Within rev-vdW-DF2 with HSE06 band edges, substitutional Pd on the Si site in ZrSiO4 (I41/amd) (using elemental reference phases for the atomic chemical potentials) (remark: not converged with the cell's size; not checked against measurements) is found to have a defect formation energy with E_F halfway between the VBM and CBM of 10.11 eV and a ground-state defect charge for E_F − E_V = E_g/2 of -1 e.
Within rev-vdW-DF2, (1,3-cyclohexadiene)(methylcyclopentadienyl)iridium adsorbed on Ir(111), with a quarter layer of O in fcc hollows (2×2) (non-dissociative adsorption, θ = 0.98 nm⁻²) (remark: partly dissociated, with a bond stretched by over 18%; a bond of the surface opens) is found to have a nearest adsorbate Ir–surface Ir bond distance of 2.71 Å.
An In atom (bonded to 6 O; 2.92 Å from the defect) at an O vacancy with one H 2.6 Å away (charge -1; as H on metal; the missing O was bonded to 1 In and 2 Ga; the metals nearest to the vacant site are Ga at 1.4 Å, In at 1.9 Å, Ga at 2.1 Å, Zn at 3.1 Å and Ga at 3.4 Å) in amorphous In-Ga-Zn oxide (In:Ga:Zn = 1:4:1) was studied in r²SCAN (remark: such values missed their lab check, which had only other elements; a learned potential made the glass; metals trap two of the electrons, and in HSE06 such forms are almost never as stable as charge +1), where its ¹¹⁵In quadrupolar coupling constant C_Q equals 234 MHz and its EFG tensor asymmetry equals 0.85.
the reaction CH3CH(CH3)OH* → CH3CH(CH2)OH* + H* on Mo(110) precovered with 2.7 CH2CHCH2 per nm² (1.12 nm² cell) was studied in optB88-vdW//rev-vdW-DF2 (remark: the same calculation in rev-vdW-DF2 missed its lab check on clean surfaces' barriers; any barrier to entering the layer is left out), where its transition-state energy referenced to the vapour-phase reactant equals 0.23 eV.
Within PBEsol on r²SCAN geometries, one impact of a neutral 50 eV Ar atom on β-Si3N4(0001) covered with OH (6.0 nm⁻²) and NH (6.0 nm⁻²) (normal incidence, aimed 0.1 Å from the highest Si atom, on a line passing 0.96 Å from O 1.2 Å above the top and 1.84 Å from H 1.1 Å above the top, slab at 0 K) (remark: not checked against measurements; one trajectory, not a mean) is found to have a reaction energy for initial slab + free projectile → relaxed slab + outgoing species at rest of 4.04 eV.
Within r²SCAN+rVV10, polar orthorhombic (Pca21) HfO2 with Y on 3.12% of the cation sites and P on 3.12% of the cation sites (zero stress, one Hf30YPO64 special quasirandom structure (SQS)) (remark: not checked against measurements) is found to have a K_VRH of 211 GPa and a G_VRH of 107 GPa.
gaseous InMe(AsH3) (name: (arsine)(methyl)indium) was studied in G0W0@ωB97X-D3(BJ)//ωB97X-D3(BJ), where its binding energy of occupied level 1 counted down from the HOMO, degenerate levels counted once equals 7.2 eV.
Within r²SCAN, a (001) slab of Cu-Sn compound Cu3Sn (Pmmn) (D0a structure, axes b < c < a, 19.1 Å slab, relaxed in the 1×1 cell, cut between atomic planes 1.51 Å apart, with Sn outermost on both sides, for the Cu atom 0.45 Å below the outermost atom) is found to have an atomic displacement along the outward surface normal from the bulk-truncated position of -0.14 Å, a lateral displacement relative to the bulk-terminated position of 0.00 Å, a partial charge from Bader analysis of -0.03 e and a nearest-neighbour Cu-Cu distance of 2.482 Å.
the reaction H2* + I* → HI* + H* on Hf/N-terminated HfN(100) was studied in harmonic transition-state theory on optB88-vdW//rev-vdW-DF2 (remark: the same calculation in rev-vdW-DF2 missed its lab check on barriers; freeing the products takes more than this barrier; the path's real top is probably higher; only an estimate, as no saddle converged; a reactant or product has no intact minimum), where its log10 of the forward rate coefficient in s⁻¹ per surface site at 200 °C, for unit coverages of the reactants equals -8.4, its log10 of the forward rate coefficient in s⁻¹ per surface site at 300 °C, for unit coverages of the reactants equals -4.9 and its log10 of the forward rate coefficient in s⁻¹ per surface site at 400 °C, for unit coverages of the reactants equals -2.4.
A C atom (in a molecule with no bond to the surface; bonded to 2 H and 2 C) of intact adsorbed Si(nPr)Cl3 on bare Cu(111) (coverage 1.14 per nm²) was studied in PBEsol ΔSCF on r²SCAN+rVV10 geometries (remark: not checked against measurements; at best metastable, as a reacted form is lower), where its core-level C 1s binding-energy shift (relative to C bonded to 2 H and 2 C in gaseous Si(nPr)Cl3, after adding the adsorbate-free surface's work function) equals -1.20 eV.
interstitially dissolved H in the subsurface region of Ti5Si3(0001) terminated by Si and Ti (2.1 H atoms/nm², lowest-energy site 2.15–4.3 Å below the surface) was studied in rev-vdW-DF2 (remark: this method missed its lab check on pure metals), where its absorption energy of H relative to ½ H2(g) (negative = exothermic) equals -0.61 eV and its energy relative to adsorbed H equals 0.74 eV.
Hf0.5Zr0.5O2 in the tetragonal P42/nmc structure with Ba replacing 6.25% of the cations, charge-balanced by vacancies on 3.12% of the O sites (lattice-matched to the polar phase's (111) plane under 0% biaxial strain, own minimum-energy orientation, cation disorder from a single Hf15Zr15Ba2O62 SQS) was studied in GGA-PBEsol (remark: not checked against measurements; the tetragonal cell is distorted, and is tetragonal only on average), where its shortest pseudocubic lattice parameter equals 5.097 Å, its intermediate pseudocubic lattice parameter equals 5.162 Å and its length of the longest pseudocubic cell edge equals 5.188 Å.
Cl-substituted α-Ga2O3 (R-3c) ([Cl] = 1.3×10²¹ cm⁻³, 2.08% of O sites) (periodic array of neutral dopants, at the undoped r2SCAN lattice, site symmetry 2) was studied in r²SCAN (remark: not checked against measurements), where its average first-shell distance around chlorine equals 2.292 Å, its distance from Cl to its closest neighboring atom equals 2.213 Å, its longest first-neighbour distance around the chlorine atom equals 2.372 Å, its off-site displacement of the chlorine atom equals 0.17 Å and its average nearest-neighbor distance of the replaced atom in the undoped crystal equals 1.999 Å.
a BaTiO3–CaTiO3 perovskite superlattice with (110) orientation (1 and 1 cation planes in turn, stress-free, space group Amm2, pseudocubic axes a ≤ b, single domain at 0 K and fixed strain) was studied in r²SCAN+rVV10 with PBEsol's Born charges and ε∞ (remark: this method missed its lab check; functionals give different forms of the perovskite cell; the cell is polar, so this may be a frozen ferroelectric's response), where its out-of-plane dielectric constant between fields of ±1 MV/cm equals 32.8, its polarization change ΔP from a field of 1 MV/cm perpendicular to the layers, in the stiffer sense equals 2.77 μC/cm², its electrostatic energy density at a field of 1 MV/cm normal to the layers (stiffer sense) equals 1.37 J/cm³, its field-induced polarisation at E = 1 MV/cm out of plane, softer polarity equals 2.86 μC/cm² and its electrostatic energy density at a field of 1 MV/cm normal to the layers (softer sense) equals 1.43 J/cm³.
Within PBE0-D3(BJ)/SMD//B3LYP-D4 with no outer waters, the aqueous [WOF4(H2O)]⁻,H⁺/[WF4(OH)(H2O)]⁻ couple (one e⁻) (remark: the same calculation in ωB97M-V/SMD missed its lab check; the method's mean absolute error on like measurements is 0.38 V) is found to have a standard reduction potential on the SHE scale of -0.93 V.
Substitutional Sc on the La site in hexagonal La2O3 (P-3m1) (charge -1, spin 1/2, about Cs symmetry, nucleus: La with 7 O at 2.32 to 2.75 Å, 3.98 Å from the atom with the most spin, mean of 2 alike) was studied in PBEsol on HSE06 geometries (remark: hardly checked against measurements for such a metal; the cell is far too small for this state; the orbital term is left out, and may be large; the isotropic part lacks core polarization), where its isotropic part of the ¹³⁹La hyperfine tensor equals 17.0 MHz and its ¹³⁹La dipolar hyperfine term A_dip (A∥ = A_iso + 2A_dip) equals -0.33 MHz.
The Be-Si pair (Be_Ga–Si_Ga) in gallium nitride (GaN) (charge 0, Cs symmetry, local vibrational mode: the 5th highest of 9, in a phonon gap) was studied in r²SCAN (remark: its lab check passed, but had no case like this), where its harmonic vibrational frequency equals 475 cm^-1.
Within HSE, the Si-H pair (Si_Ga–H_i) in gallium phosphide (GaP) (charge +1, spin 1/2, about C3v symmetry, nucleus: P with 4 Ga at 2.34 to 2.36 Å, 3.56 Å from the atom with the most spin, mean of 3 alike) (remark: this charge is never the stable one) is found to have a spin-up minus spin-down electron count in the atom's Voronoi cell of 0.015 electrons, a s-orbital spin population in the atom's PAW sphere of 0.002 electrons, a N_p↑ − N_p↓ in the atom's PAW sphere of 0.005 electrons and a d-orbital spin population in the atom's PAW sphere of 0.001 electrons.
Within rev-vdW-DF2//r²SCAN+rVV10, the reaction O-H* + Ta(NtBu)(NEt2)3 → O-Ta(NtBu)(NEt2)2* + HNEt2 (first ligand exchange) on monoclinic HfO2(-111) with hydroxyl coverages of 2.3 OH/nm² (terminal) and 2.3 OH/nm² (bridging) (surface supercell of 1.31 nm²) (remark: r2SCAN+rVV10 missed its lab check on barriers; the path ends above the lowest product, and the step's own rise may be far lower) is found to have an energetic span of the reaction path, desorption included (largest rise from any state to a later one) of 1.03 eV.
the Si–N scission reaction between F⁻ and a water-solvated silicon nitride cluster (Si(OH)3-NHSi(NH2)3) (extra explicit waters: 3, etchant: 1 M, mechanism: associative, path: alternative to the lowest found) was studied in PBE0-D3(BJ)/SMD//B3LYP-D4 (remark: this method missed its lab check; ωB97M-V's Si-N barriers are far below those from measured etch rates), where its Gibbs energy of activation at 25 °C taken as the largest increase from the reactants or any preceding minimum equals 66.8 kJ mol⁻¹.
The band of the Si-O stretch of OH bonded to Si (mixed with the bend of OH bonded to Si; motion of the slab's own bonds; 7 modes per cell) at the reacting site before the step O-SiMe3* + Al2Me6 → O-Al2Me5* + SiMe4 (earlier: SiMe3(NMe2) binds at O-H and loses NMe2 as HNMe2) on α-cristobalite SiO2(101) with 4.9 single silanols per nm² (1.6 nm² cell) was studied in r²SCAN+rVV10 (remark: such values missed their lab check in r2SCAN+rVV10), where its lowest harmonic frequency in the band equals 889 cm^-1, its highest harmonic frequency in the band equals 975 cm^-1, its harmonic frequency (E ⊥ surface) equals 931 cm^-1 and its harmonic vibrational frequency (E ∥ surface) equals 912 cm^-1.
Within RPBE, diffusion of the interstitial F along the coincidence interface of tetragonal MoSi2(110) with Si-terminated 3C-SiC(111) (surface cell ratio 4:9, misorientation 0.1°, ε1 = -2% and ε2 = -2.3% in SiC) (remark: the same calculation in r2SCAN missed its lab check; an idealized interface) is found to have a defect segregation energy with respect to bulk MoSi2 (negative = bound) of -4.30 eV.
the gas-phase ion-pair formation e⁻ + SeCl(NHtBu) → Se(NHtBu)⁺ + Cl⁻ + e⁻ was studied in ωB97M-V//ωB97X-D3(BJ) (remark: not checked against measurements), where its minimum energy thermochemically required for the reaction at 0 K equals 6.73 eV.
Within HSE06 on r²SCAN geometries, a Ga atom (bonded to 4 O at 1.83 to 1.86 Å) in a-In–Ga–Zn–O with cation ratio In:Ga:Zn = 2:3:1 (non-defective cell, melt-quench realization 8) (remark: such values missed their lab check; a learned potential made the glass) is found to have a ⁷¹Ga quadrupole coupling constant (C_Q) of 10.4 MHz.
Within r²SCAN+rVV10, the band of the antisymmetric N-C stretch of CH3 bonded to N (mixed with the rock of CH3 bonded to N; the 3rd highest in wavenumber of 3 such; 2 modes per cell) at the reacting site after the step Hf(NMe2)4 → Hf(NMe2)3* + NMe2* on bare AlN(10-10) (0.9 nm² cell) (remark: the product may have lower forms) is found to have a bond length averaged over the stretching bonds of 1.474 Å, a Cartesian spring constant between the bonded atoms along the internuclear axis of 17.8 eV/Å² and a fraction of the band's vibrational character from the assigned motion of 51 %.
Within HISS, the Mg-vacancy pair (Mg_Ga–V_Ga) in β-Ga2O3 (4-fold O-coordinated Ga site (mean distance 1.84 Å) and 6-fold O-coordinated Ga site (mean distance 2.00 Å), total magnetic moment 2 μB for q = -2 and 1 μB for q = -3, metastable configuration for q = -2) (remark: the pair isn't bound at some charges; an unsure charge correction; the host also self-traps holes; its two charges lie on unlike sites; such values missed their lab check) is found to have a vertical emission energy for recombination of a valence band hole with the defect in charge state -3 of 0.98 eV and a vertical excitation energy from the VBM to the defect level, initial charge state -2 of 4.02 eV.
Within HSE06 ΔSCF on r²SCAN+rVV10 geometries, an O atom (in CO; bonded to C) of reacted CO (inserted into a surface Ge-Si bond) on Si0.5Ge0.5(100) surface with OH bound to the Si atom and H to the Ge atom of each dimer, on alternating sides of the row (surface coverage 0.82 nm⁻²) (remark: one random arrangement of the alloy; other products may be lower; less sure, as electrons probably drifted into a level that the hole pulls down) is found to have an O 1s BE (vs. E_vac of the adsorbate-free surface, one-point calibration to experiment) of 535.44 eV.
Within LAK on r²SCAN geometries, a Zn atom (neighbours O at 1.88 and 1.93 Å; H at 1.74 Å; nearest metal Ga at 2.55 Å; 1.55 Å from the defect) at an O vacancy holding one H (charge 0; as H on metal; the missing O was bonded to 2 Ga and 1 Zn; nearest metals Zn at 1.6 Å, Ga at 1.9 Å, Ga at 2.1 Å, Zn at 3.1 Å and Zn at 3.5 Å) in amorphous Ga-Zn oxide (Ga:Zn = 1:2) (remark: a learned potential made the glass; this form is never the stable one in HSE06) is found to have a s-orbital spin population in the atom's PAW sphere of 0.011 electrons, a n_p↑ − n_p↓ within the atomic PAW sphere of 0.051 electrons and a d-orbital spin population in the atom's PAW sphere of 0.025 electrons.
the aqueous cleavage of the Si-N bond of SiF3-NHSi(OH)3 (a cluster model of silicon nitride) by water (helped by H3PO4) (3 further explicit waters, etchant at 1 mol/L, a second alternative to the lowest path found, associative path) was studied in PBE0-D3(BJ)/SMD//B3LYP-D4 (remark: this method missed its lab check; ωB97M-V's Si-N barriers are far below those from measured etch rates), where its Gibbs energy of activation at 25 °C taken as the largest increase from the reactants or any preceding minimum equals 59.6 kJ mol⁻¹.
N on O's site next to Ta on Zr's site in monoclinic ZrO2 (P21/c) (charge -1, spin 1/2, on the O site with 4 Zr at a mean 2.21 Å, about C1 symmetry, nucleus: O with 2 Zr at 2.07 to 2.14 Å and 1 Ta at 2.10 Å, 2.1 Å from the atom with the most spin) was studied in HSE, where its a_iso(¹⁷O) equals 2.94 MHz, its axial component of the ¹⁷O hyperfine tensor, (A∥ − A_iso)/2 equals -1.50 MHz, its ¹⁷O quadrupolar coupling constant C_Q equals -1.43 MHz, its asymmetry parameter of the electric-field-gradient (EFG) tensor equals 0.38, its spin-up minus spin-down electron count in the atom's Voronoi cell equals 0.017 electrons and its N_p↑ − N_p↓ in the atom's PAW sphere equals -0.003 electrons.
A surface Ta atom (bonded to 10 Ta, and to Cl of the adsorbate; 0.1 Å above the adsorbate-free surface's top heavy atom; one of 6 alike) beside reacted Cl2 (split into 2 × Cl (on Ta)) on pristine tantalum (110) substrate (surface coverage 0.81 nm⁻²) was studied in PBEsol ΔSCF on r²SCAN+rVV10 geometries (remark: other products may be lower), where its Ta 4f7/2 core-level binding energy relative to E_F (calibrated against one experimental peak) equals 22.04 eV and its Ta 4f7/2 core-level shift with respect to the substrate line equals 0.47 eV.
interstitial O near the interface of amorphous Al2O3 on amorphous InGaZn4O7 (5.7 Å into the amorphous InGaZn4O7 from interface 1, bonded to 1 Ga + 2 Zn at charge +1, bonded to 3 Ga at charge -2, Fermi level at the VBM of amorphous InGaZn4O7, against O2 molecules) was studied in r²SCAN (remark: one site in one model; the defect moves or rebonds away from this site; not checked against measurements), where its formation energy of the +1 charge state equals 0.62 eV and its formation energy of the 0 charge state equals 0.78 eV.